First-principles data

## GdOCl [P4/nmm], Br substituting for Cl, 1 in 8
GGA-PBEsol results
net spin moment of the cell: 56 μB
largest spin moment on one atom: 6.855 μB

## O6 Ta2 V1 [P-31m, No. 162]
LDA+U results
remark: doubtful
hole mass (harmonic mean over directions): 3.228 m_e

## Ag2 In5 Sr1, (010) surface slab, ≈12-Å-thick layer with the outermost In substituted by Pb, indices in the ordered crystal's lattice basis
HSE03 results
density of states within about 0.2 eV of the Fermi level: 0.392 states/eV per atom

## Cr1 Fe1 W1 [Imma, No. 74]
HISS results
remark: doubtful: the cells may differ in a second way, such as a distortion that only some of them made, so their differences needn't come from the stated change
density of states within about 0.4 eV of the Fermi level: 0.559 states/eV per atom

## Ge1 O4 Sn1 [Pmmm, No. 47]
rev-vdW-DF2 results
computed widest gap near the Fermi level: 0.903 eV
computed gap between filled and empty levels: 0.903 eV

## Al4 Cu4 Mo3 [Cm, No. 8], Au_Cu center (site 4 of 4), 1 out of 12
optB88-vdW results
density of states within about 0.4 eV of the Fermi level: 0.539 states/eV per atom

## Cd2 Te3 Zn1 (010) surface [Cc, No. 9], film thickness 13.5 Å
r2SCAN+D3(BJ)-ATM results
ionization potential: 5.5 eV

## Cu2 Li2 S4 Ti1 (001) surface [I-42m, No. 121], film thickness 11.2 Å
HISS results
ionization potential: 4.8 eV

## tetragonal molybdenum dioxide (110) surface, film thickness 6.5 Å
r²SCAN results
work function: 4.6 eV
expt.: MoO2 (P21/c): work function 5.9 eV (photoemission spectroscopy)

## Ba3 Ca1 Mg1 (001) surface [Cmcm, No. 63], film thickness 9.3 Å
HSEsol results
computed band gap: 0.0 eV

## Co2 Mo2 Ru3 [P3m1, No. 156], Ni_Co center (site 4 of 4), 25% Ni-doped
HSE12 results
density of states within about 0.4 eV of the Fermi level: 0.545 states/eV per atom
spin polarisation near the Fermi level: -6.53 %
net spin moment of the cell: 9.158 μB
largest spin moment on one atom: 2.384 μB

## CsCeCuS3 [Cmcm], Pr substituting for Ce, 1 in 6
TASK results
net spin moment of the cell: 1 μB
largest spin moment on one atom: 1.515 μB

## Al2 In3 N5 [R-3m, No. 166], neutral V_In center (site 2 of 2), periodic cell with 40 atoms
LDA results
remark: doubtful
net spin moment of the cell: 0.053 μB
largest spin moment on one atom: 0.003 μB

## Hf1 O9 Sr3 V2 [P-3m1, No. 164], neutral Vac_Sr center (site 1 of 2), 30-atom supercell, referenced to the pure elements
r²SCAN results
defect formation energy: 6.2 eV

## Au1 O2 Pd1 [P63/mmc, No. 194], Cu_Au center, 1 out of 8
r²SCAN results
substitution energy: -0.5 eV

## Ir1 Pt2 Rh3 Ru1 [Cm, No. 8]
LDA results
remark: doubtful: it includes the strain energy of another functional's geometry
energy of mixing from Ru2Rh3Pt2 and Ir2Rh3Pt2 in the C2/m structure: -4.831 meV/atom

## Al13 Ba7 [P-3m1, No. 164], In_Al center (11-fold site), 1 out of 26
r2SCAN+SOC results
remark: doubtful: it includes the strain energy of another functional's geometry
substitution energy: -0.3 eV

## Cu1 Ge1 Mn2 O6 [R3, No. 146]
PET-OMat-S (machine-learned potential) results
bulk modulus: 144 GPa

## Mn2 Rh3 Si1 (010) surface [Cmmm, No. 65], film thickness 18.9 Å
GGA-PBEsol results
work function: 4.8 eV

## tin monoselenide [I4/mmm, No. 139], S_Se center, 1 out of 18
GGA-PBEsol results
density of states within about 0.4 eV of the Fermi level: 0.173 states/eV per atom

## Nb3 Ta8 [C2/m, No. 12]
PET-OMat-S (machine-learned potential) results
volume: 18 Å³ per atom

## Pb4SnSeTe4 [R-3m], In substituting for Sn, 1 in 4
GGA-PBEsol results
computed gap between filled and empty levels: 0.000 eV

## Nb1 Ni6 V1 [P-6m2, No. 187]
GGA-PBEsol results
bulk modulus: 237 GPa

## Cu1 Ga1 Hg2 S4 [I-4, No. 82], Al_Hg center (site 1 of 2), 1 out of 8
HSE06 results
remark: doubtful: it includes the strain energy of another functional's geometry
substitution energy: -0.9 eV

## Ag1 Al4 Co4 Cu3 Ni4 [Immm, No. 71]
r²SCAN results
net moment: 0.3 μB per atom

## Ba4 Ga1 [I4/m, No. 87], neutral H_i center, periodic cell with 25 atoms
r²SCAN results
largest shift of a host atom: 0.207 Å

## TiVO4 [C2221]
GGA-PBEsol results
lowest optical phonon at the zone centre (negative if imaginary): -31.88 cm⁻¹

## Mg3 O4 Zn1 [Cm, No. 8], Au_Mg center (site 1 of 3), 1 out of 12
MACE-MPA-0 (machine-learned potential) results
substitution energy: 6.5 eV

## Au1 Sr2 [Pnnm, No. 58]
SevenNet-l3i5 (machine-learned potential) results
bulk modulus: 25 GPa

## NbRuNiAl [F-43m]
PET-OMat-S (machine-learned potential) results
lowest optical phonon at the zone centre (negative if imaginary): 133.8 cm⁻¹

## La3AgSnS7 [P63], As substituting for S (site 3 of 3), 1 in 28
r²SCAN results
net spin moment of the cell: 1 μB
largest spin moment on one atom: 0.359 μB

## La3 Rh1 Sn2 Zn3 [P-62m, No. 189]
r²SCAN results
density of states within about 0.4 eV of the Fermi level: 0.409 states/eV per atom